Formula	Space group	System	Method	Remark	Result
AgTi4SnC2	P-6m2, #187	lattice fixed to that of MgTi4SnC2	HSE06 hybrid DFT	-	average DOS within approximately ±0.2 eV of the Fermi level 0.452 states/eV per atom
InPdCu2Sn8	I4/mmm, #139	-	MACE-MPA-0 (machine-learned potential)	without LO-TO splitting	highest Γ-point phonon frequency 133 cm⁻¹
TiAlC2	P4/mmm	-	r2SCAN meta-GGA	-	formation enthalpy -0.2 eV/atom
Cs2Mg2SnTe4	C2/m, #12	-	HSE06 hybrid DFT	-	electron effective mass 0.43 m_0